First-principles data

| Crystal | Case | Method | Remark | Result |
|---|---|---|---|---|
| (OH + H)/Si(100)-(2×1) (one pair per dimer, all OH on one side of the row) | Si atom (in Cl2Si; bonded to 2 Cl, and to O and Si of the surface) of reacted SiCl2 (turned into Cl2HOSi (with OH from the slab, on Si)), adsorbate coverage of 0.85 per nm² | HSE06 ΔSCF on r2SCAN+rVV10 geometries | its lab check passed, but had no case like this; the surface is metastable, as it has a lower form; other products may be lower | Si 2p3/2 BE (vs. E$_{vac}$ of the adsorbate-free surface, one-point calibration to experiment) 106.61 eV; Si 2p3/2 core-level shift with respect to the substrate line 2.93 eV |
| bare CoSi2(111), ending in a Si-Co-Si trilayer | surface Si atom (bonded to 3 Co and 2 Si, and to Cl of the adsorbate; level with the adsorbate-free surface's top heavy atom) beside reacted GaCl3 (split into Cl2Ga (on Co and Si) and Cl (on Co and Si)), coverage 0.91 per nm² | PBEsol ΔSCF on r2SCAN+rVV10 geometries | its lab check passed, but had no case like this; other products may be lower | BE(Si 2p3/2) relative to the Fermi edge with single-line experimental calibration 99.84 eV; Si 2p3/2 core-level shift with respect to the substrate line 0.26 eV |